In2Ga2S3Se [Cm] | HSE06@PBE | calculated min. direct gap: 1.740 eV
In2Ga2BAs5 [R3m], (11-20) surface, 8.0 Å film | DFT-HSE06 | calculated min. direct gap: 1.602 eV